Calculated properties

## ZnGeN₂ (space group R3m, No. 160)
SevenNet-0 (machine-learned potential) results
formation energy: -0.1 eV/atom

## ordered W₀.₅Mo₀.₅Se₂ (space group P6̄m2, No. 187)
rev-vdW-DF2 results
density: 8.021 g/cm³
mean distance to the nearest neighbour: 2.543 Å
lattice constant a: 3.302 Å
lattice constant c: 13.06 Å
mean distance from the W site to its 6 nearest neighbours: 2.546 Å

## cubic GeTe
PW91 results
formation energy: -0.1 eV/atom
measured: GeTe (R3m): formation enthalpy = -7.8 kcal/mol (298 K)

## Ru₂Mo₂CN₃ (space group P3m1, No. 156)
PET-OMAD-S (machine-learned potential) results
formation energy: 0.1 eV/atom

## NbVO₄ (space group P2₁, No. 4), spins ferromagnetic
DFT (LDA) results
net magnetic moment: 0.3 μB/atom

## Ti₂GeO₆ (space group C222, No. 21)
WC results
remark: doubtful
mean electron effective mass: 1.83 m_e

## P2Se5 (space group Fdd2), +2.4% biaxial strain in the (100) plane, other dimensions held
optB88-vdW results
remark: doubtful: the gap is so narrow that the bands may be inverted
hole mass (harmonic mean over directions): 0.931 m_e

## half-Heusler HfNiSn (space group F-43m)
GW (G0W0@PBE) results
theoretical band gap: 1.0 eV
measured: band gap = 0.22 eV (half-Heusler, approximate, undoped)

## PdFe₄ (space group I4/mmm, No. 139)
vdW-DF2 results
net magnetic moment: 2.2 μB/atom

## Au₁₀YK (space group P6/mmm, No. 191)
PET-OMAD-S (machine-learned potential) results
shear modulus (Hill average): 32.18 GPa
Young's modulus (Hill average): 88.47 GPa
elastic constant C11: 159.1 GPa
elastic constant C12: 85.76 GPa
elastic constant C13: 94.24 GPa
elastic constant C33: 201.9 GPa

## ordered AgAlSe₀.₅S₁.₅ (space group C2, No. 5), +3% biaxial strain in the (001) plane, other dimensions held
DFT (LDA) results
remark: doubtful: it includes the strain energy of another functional's geometry
energy relative to the unstrained cell: 25.80 meV/atom

## ordered W₀.₅Mo₀.₅ (space group P2₁/m, No. 11)
DFT-PBEsol results
density of states within about 0.2 eV of the Fermi level: 0.516 states/eV per atom
mean Fermi velocity: 7.386 10⁵ m/s
Drude plasma energy (mean over directions): 8.081 eV
resistivity times mean free path, ρλ (mean over directions): 6.904 10⁻¹⁶ Ω m²